Calculated properties

1. clean (100)-oriented TiN surface, TiBr4 adsorbed, A = 1.16 nm² per cell: RPBE//r²SCAN+rVV10 (remark: not checked against measurements) molecular adsorption energy, E(surface + molecule) − E(surface) − E(molecule) -1.94 eV
2. methylated amorphous SiO2 as a model for SiOCH, with 2.8 Si–CH3 nm⁻² and 1.4 OH nm⁻², bis(1-dimethylamino-2-propoxo)copper adsorbed, A = 1.45 nm² per cell: r²SCAN+rVV10 (remark: not checked against measurements; one patch of a glass that a learned potential made; the slab may have a lower form) molecular adsorption energy, E(surface + molecule) − E(surface) − E(molecule) -1.38 eV
3. aminated m-HfO2(001) with 3.8 bridging NH2/nm² and 3.8 bridging OH/nm², bis(ethylcyclopentadienyl)ruthenium adsorbed, A = 1.06 nm² per cell: ωB97M-V//r²SCAN+rVV10 (remark: not checked against measurements; crowded by its periodic images; the slab has a lower form) molecular adsorption energy, E(surface + molecule) − E(surface) − E(molecule) -1.11 eV
4. bare W(110), (cyclopentadienyl)tris(dimethylamido)hafnium adsorbed on a full inhibitor layer of aniline (bound by aniline → C6H6N* + ½ H2; 2.7 per nm²), less one molecule per cell,, 1.48 nm² cell: r²SCAN+rVV10 (remark: not checked against measurements; its electronic state is in doubt) molecular adsorption energy, E(surface + molecule) − E(surface) − E(molecule) -1.18 eV
5. clean ruthenium (0001) surface, (cyclopentadienyl)tris(dimethylamido)hafnium adsorbed on a full inhibitor layer of octylphosphonic acid (bound by OctPO3H2 → PC8H18O3* + ½ H2; 5.7 per nm²), A = 1.57 nm² per cell: r²SCAN+rVV10 (remark: not checked against measurements) molecular adsorption energy, E(surface + molecule) − E(surface) − E(molecule) -0.50 eV